ordered MgS0.2Te0.8 (space group No. 44) by PET-OMat-S+D3(BJ) (machine-learned potential) -> formation energy -0.9 eV per atom
Nb3TiSi2Sn2 (space group No. 187) by MACE-MPA-0 (machine-learned potential) -> formation energy -0.3 eV per atom